Simulation summary

Zn on the Ni site at the (110) twin boundary in MnP-type NiSi, areal solute density 1.47 atoms/nm²
functional: RPBE
remark: not checked against measurements
segregation energy from the same sort of site in bulk NiSi (negative if bound) at the most stable site: -0.50 eV